{"compound": "hexagonal W3VC4", "space_group": "P-6m2", "method": "PBEsol", "resistivity at 300 K [μΩ cm]": 30.8}
{"compound": "tetragonal ZrAgPdAl", "space_group": "I-4m2", "system": "fixed ZrRhPdAl cell", "method": "PBEsol", "resistivity at 300 K [μΩ cm]": 36.6}
{"compound": "cubic Zr6PtCu", "space_group": "Pm-3", "method": "PBEsol", "remark": "doubtful", "resistivity at 300 K [μΩ cm]": 83.8}
{"compound": "tetragonal LaRuZnB2", "space_group": "I-4m2", "method": "PBEsol", "resistivity at 300 K [μΩ cm]": 37.9}
{"compound": "cubic Y4N3", "space_group": "Pm-3m", "method": "PBEsol", "resistivity at 300 K [μΩ cm]": 32.2}
{"compound": "tetragonal ordered PdGe0.5Si0.5", "space_group": "P4mm", "method": "PBEsol", "resistivity at 300 K [μΩ cm]": 11.8}
{"compound": "orthorhombic ordered Hf0.25Zr0.25Ti0.5N", "space_group": "Pmm2", "method": "r2SCAN", "resistivity at 300 K [μΩ cm]": 23.3}
{"compound": "monoclinic Ru3Al5", "space_group": "P2/m", "method": "r2SCAN", "resistivity at 300 K [μΩ cm]": 37.6}
{"compound": "orthorhombic PtNiSi2", "space_group": "Pmn21", "method": "r2SCAN", "resistivity at 300 K [μΩ cm]": 15.9}
{"compound": "cubic Au7Sn", "space_group": "Fm-3m", "method": "r2SCAN", "resistivity at 300 K [μΩ cm]": 18.4}
{"compound": "SrNiSi2", "space_group": "R3m", "method": "r2SCAN", "resistivity at 300 K [μΩ cm]": 23.5}
{"compound": "orthorhombic TiNb2Si6", "space_group": "C222", "method": "r2SCAN", "resistivity at 300 K [μΩ cm]": 16.2}
{"compound": "α-zirconium", "system": "+4.5% shear, axes [11-20] and [0001]", "method": "r2SCAN", "resistivity at 300 K [μΩ cm]": 47.1, "experiment": "unstrained Zr (hexagonal, P63/mmc): resistivity 40.5 μΩ cm (273 K, large crystals, mean value)"}
{"compound": "hexagonal CaYB4", "space_group": "P6/mmm", "method": "r2SCAN", "resistivity at 300 K [μΩ cm]": 32.4}
{"compound": "tetragonal Cu4BP", "space_group": "P4/mmm", "method": "PBEsol", "resistivity at 300 K [μΩ cm]": 8.0}
{"compound": "orthorhombic Mg2Pd2Al", "space_group": "Immm", "method": "PBEsol", "resistivity at 300 K [μΩ cm]": 9.3}
{"compound": "hexagonal TaW2MoP4", "space_group": "P-6m2", "method": "PBEsol", "resistivity at 300 K [μΩ cm]": 16.4}
{"compound": "tetragonal PdNiGe", "space_group": "P4/nmm", "method": "PBEsol", "resistivity at 300 K [μΩ cm]": 11.9}
{"compound": "orthorhombic VW", "space_group": "Amm2", "method": "r2SCAN", "resistivity at 300 K [μΩ cm]": 12.6}
{"compound": "orthorhombic Y2NiP", "space_group": "Amm2", "method": "r2SCAN", "resistivity at 300 K [μΩ cm]": 59.0}
{"compound": "hexagonal Ta2W3N5", "space_group": "P-6m2", "method": "PBEsol", "resistivity at 300 K [μΩ cm]": 37.8}
{"compound": "tetragonal Cd2Zr2Zn", "space_group": "I4/mmm", "method": "r2SCAN", "resistivity at 300 K [μΩ cm]": 30.3}
{"compound": "NbO-type tungsten mononitride", "system": "+1% (001) biaxial strain", "method": "PBEsol", "resistivity at 300 K [μΩ cm]": 18.4}
{"compound": "BaNi2Si", "space_group": "R-3m", "method": "PBEsol", "resistivity at 300 K [μΩ cm]": 19.0}
{"compound": "3C-elemental silver", "method": "PBEsol", "resistivity at 300 K [μΩ cm]": 1.6, "experiment": "resistivity 1.59 μΩ cm (cubic, 293 K)"}
{"compound": "rhombohedral Zr2GaC", "space_group": "R-3m", "method": "PBEsol", "resistivity at 300 K [μΩ cm]": 20.4}
{"compound": "hexagonal Ti4AlSiN2", "space_group": "P-6m2", "method": "r2SCAN", "resistivity at 300 K [μΩ cm]": 25.7}
{"compound": "hexagonal Ti4SnPN2", "space_group": "P-6m2", "method": "r2SCAN", "resistivity at 300 K [μΩ cm]": 32.0}
{"compound": "tetragonal MgRhCu2", "space_group": "P4/mmm", "method": "PBEsol", "resistivity at 300 K [μΩ cm]": 7.7}
{"compound": "orthorhombic Ta5MoN6", "space_group": "Imm2", "method": "r2SCAN", "resistivity at 300 K [μΩ cm]": 21.2}
{"compound": "trigonal ordered NbZr0.5Ti0.5N2", "space_group": "P3m1", "system": "fixed Hf2ZrTiN4 cell", "method": "PBEsol", "resistivity at 300 K [μΩ cm]": 47.7}
{"compound": "tetragonal V2Co", "space_group": "I4/mcm", "method": "PBEsol", "resistivity at 300 K [μΩ cm]": 69.9}